Computed values

## Na2Sn2O3 (space group I213)
r2SCAN meta-GGA results
magnetization M: 0.0 μB/atom

## AlNS2Cl6 (space group #44)
HSE06+D3 results
magnetization M: 0.0 μB/atom

## ThGaAl (space group P-6m2)
r2SCAN+rVV10 results
magnetization M: 0.0 μB/atom

## Pd2Ca2NH (space group #47)
r2SCAN meta-GGA results
magnetization M: 0.0 μB/atom

## TiSBr (space group Pmmn)
rev-vdW-DF2 results
magnetization M: 0.0 μB/atom

## YCsTe2 (space group #194)
r2SCAN+rVV10 results
magnetization M: 0.0 μB/atom

## Pd3Ni3Ge2As (space group #189)
DFT-LDA results
magnetization M: 0.0 μB/atom

## MoAlSi (space group P3212)
r2SCAN meta-GGA results
magnetization M: 0.0 μB/atom

## HgF2 (space group #129)
r2SCAN+D4 results
magnetization M: 0.0 μB/atom

## AlRu2La (space group #166)
r2SCAN meta-GGA results
remark: the magnetic order is undecided
magnetization M: 0.3 μB/atom

## NaSr3Mg4Rh2 (space group Pm)
r2SCAN meta-GGA results
magnetization M: 0.0 μB/atom

## TaLi5Si2O9 (space group #99)
r2SCAN meta-GGA results
magnetization M: 0.0 μB/atom

## Y6Se5 (space group #12)
DFT (PBEsol) results
magnetization M: 0.0 μB/atom

## BaC2O2N2 (space group #148)
r2SCAN+rVV10 results
magnetization M: 0.0 μB/atom

## KPt2Si2 (space group I4/mmm)
r2SCAN meta-GGA results
magnetization M: 0.0 μB/atom

## Cu6Sb (space group P4/mmm)
r2SCAN meta-GGA results
magnetization M: 0.0 μB/atom